DFT results

[optB88-vdW] trigonal Cd4 Hg2 Se1 Te5 in P3m1, neutral Te(Hg) center (next to 1 Se and 3 Te), 36-atom cell, from the pure elements (remark: doubtful: it includes the strain energy of another functional's geometry): formation energy = 1.51 eV
[r²SCAN+D3(BJ)-ATM] BiNO4 in Aem2: formation enthalpy = -0.74 eV atom⁻¹